Calculated properties

Crystal, System, Method, Ti-O bond distance (bond to the leaving group) [Å], Imaginary frequency magnitude [cm⁻¹]
the third transition state in the aqueous cleavage of the Ti-O bond of Ti(OSiH3)2(OH)-OSiH3 (a cluster model of a silicate of Ti) by H2O2 (keeping its O-O bond), "3 further explicit waters, etchant at 1 mol/L, a path on which the metal first binds the new group; at this point: 2 H transfers", B3LYP-D4/C-PCM, 1.827, 305
transition state in the aqueous cleavage of the Ti-O bond of Ti(OSiH3)2(OH)-OSiH3 (a cluster model of a silicate of Ti) by water, "3 further explicit waters, in pure water, hydrolysis; at this point: Ti-O breaks", B3LYP-D4/C-PCM, 2.834, 56